{"compound": "layered hexagonal GaN doped with 8.33 cat% La, held flat", "system": "-3% biaxial strain relative to the wurtzite phase's (0001) plane, one Ga44La4N48 SQS cell", "method": "DFT-LDA", "remark": "not checked against measurements", "energy relative to the wz film [meV per formula unit]": 559.6}
{"compound": "4H-SiC", "system": "complex of oxygen in an interstitial position and fluorine in an interstitial position (O_i–F_i), 4H polytype, charge 0, spin 1/2, about Cs symmetry, nucleus: Si with 4 C at 1.88 to 1.91 Å, 4.6 Å from the atom with the most spin", "method": "PBEsol on HSE06 geometries", "remark": "this charge is never the stable one; the isotropic part lacks core polarization", "²⁹Si a_iso [MHz]": -27.6, "axial component b of the ²⁹Si hyperfine tensor (A∥ = a + 2b) [MHz]": -5.08}
{"compound": "Si(001)-(2×1) with H on the surrounding sites and one subsurface As atom right under the reaction site", "system": "reaction Si2H6(g) → SiH3* + SiH3* (dissociative adsorption) at the two atoms of one dimer (bare Si and bare Si), A = 2.36 nm² per surface cell", "method": "transition-state theory on HSE06-D3(BJ)//r²SCAN+rVV10", "remark": "r2SCAN+rVV10 missed its lab check on barriers; a lower path may exist", "base-10 logarithm of the rate constant (s⁻¹) at 800 °C, with the adsorbed state as the initial state": 6.0, "base-10 logarithm of the rate constant (s⁻¹) at 1000 °C, with the adsorbed state as the initial state": 7.1}
{"compound": "amorphous ternary oxide containing gallium and zinc in a mole ratio of 1 to 1", "system": "Zn atom (bonded to 4 O; 3.46 Å from the defect) at interstitial H (charge -1; as a hydroxyl; nearest metals Ga at 2.4 Å, Zn at 2.4 Å, Zn at 2.7 Å, Zn at 3.1 Å and Zn at 3.2 Å)", "method": "r²SCAN", "remark": "such values missed their lab check; a learned potential made the glass; metals trap two of the electrons, and in HSE06 such forms are almost never as stable as charge +1; includes a lasting rearrangement of the glass", "⁶⁷Zn NQCC (C_Q) [MHz]": 28.1, "asymmetry parameter η of the electric field gradient tensor": 0.60}
{"compound": "gas-phase bond fission of InF2Br yielding InFBr + F", "method": "B2GP-PLYP-D3(BJ)//ωB97X-D3(BJ)", "remark": "not checked against measurements", "BDE at 0 K [eV]": 4.35}
{"compound": "otherwise H-covered Si(110)", "system": "reaction NH3(g) → NH2* + H* (dissociative adsorption) at two bonded surface atoms (bare Si and bare Si), 1.25 nm² cell", "method": "transition-state theory on RPBE//r²SCAN+rVV10", "remark": "r2SCAN+rVV10 missed its lab check on barriers", "log₁₀ of the rate of crossing the barrier from the gas, per free site, in s⁻¹, at p = 1 Torr and T = 400 °C": 2.0, "log₁₀ of the rate of crossing the barrier from the gas, per free site, in s⁻¹, at p = 1 Torr and T = 600 °C": 2.0, "log₁₀ of the rate of crossing the barrier from the gas, per free site, in s⁻¹, at p = 1 Torr and T = 800 °C": 2.1, "log₁₀ of the rate of crossing the barrier from the gas, per free site, in s⁻¹, at p = 1 Torr and T = 1000 °C": 2.2, "base-10 logarithm of the rate constant (s⁻¹) at 400 °C, with the adsorbed state as the initial state": 6.7, "base-10 logarithm of the rate constant (s⁻¹) at 600 °C, with the adsorbed state as the initial state": 8.1}
{"compound": "otherwise H-covered Si(110)", "system": "reaction SiH2CH3* + H* → SiH2* + CH4(g) (elimination from an adsorbed fragment; the group's CH3 leaves with the other site's H) at two bonded surface atoms (Ge-SiH2CH3 and Ge-H), 1.25 nm² cell", "method": "r²SCAN+rVV10", "remark": "its k-points omit Γ, so the gap may be too wide", "slab HOMO energy vs. vacuum before reaction [eV]": -5.10, "position of the initial slab's lowest empty electronic state relative to E_vac [eV]": -3.06}
{"compound": "CH3CCH2 surface species on C54-TiSi2(131) with Si and Ti in the outermost layer (axis lengths a < b < c)", "method": "optB88-vdW//rev-vdW-DF2", "remark": "the same calculation in rev-vdW-DF2 missed its lab check", "formation energy w.r.t. CH4(g) + H2(g) [eV]": 1.92}
{"compound": "bare NiAl(110)", "system": "surface Ni atom (bonded to 6 Al and 3 Ni, and to O of the adsorbate; 0.2 Å below the adsorbate-free surface's top heavy atom) beside intact adsorbed SO2, coverage 1.08 per nm²", "method": "PBEsol ΔSCF on r²SCAN+rVV10 geometries", "remark": "its lab check passed, but had no case like this", "Ni 2p3/2 binding energy (referenced to the Fermi level, calibrated to one measured line) [eV]": 852.29, "Ni 2p3/2 BE shift from the substrate signal [eV]": -0.58}
{"compound": "diffusion of the Co self-interstitial along the coincidence interface of Si-terminated CoSi2(111) with Ta-terminated WC-type TaN(0001)", "system": "periodic interface cell with 7:12 surface cells, 10.9° between the lattices, TaN strain -2.2% × -2.2%", "method": "RPBE", "remark": "the same calculation in r2SCAN missed its lab check; an idealized interface; may depend on the cell's width", "Em along [-101] [eV]": 1.93, "Em along [1-21] [eV]": 1.93, "lowest activation energy for migration along the boundary minus that in the bulk [eV]": -0.39, "migration barrier in the easiest direction minus the bulk's, plus the segregation energy [eV]": -0.46}
{"compound": "bixbyite In2O3", "space_group": "Ia-3", "system": "In site with S6 symmetry", "method": "r²SCAN", "In–O distance to the 6 nearest O neighbors [Å]": 2.19, "stretching force constant between indium and each of its 6 nearest oxygen atoms [eV/Å²]": 4.3}
{"compound": "gas-phase ion-pair formation e⁻ + MoCl2(OEt) → MoCl(OEt)⁺ + Cl⁻ + e⁻", "method": "ωB97M-V//ωB97X-D3(BJ)", "remark": "not checked against measurements", "thermochemical onset at 0 K [eV]": 7.99}